crystal & case & theory & remark & ΔE$_{mix}$ vs. isostructural 2D Pt$_{2}$SSe$_{3}$ and 2D Sn$_{2}$SSe$_{3}$ [meV per atom] \\
\hline
Pt$_{3}$S$_{2}$Se$_{6}$Sn & sheet & TPSS & doubtful: it includes the strain energy of another functional's geometry & -8.119 \\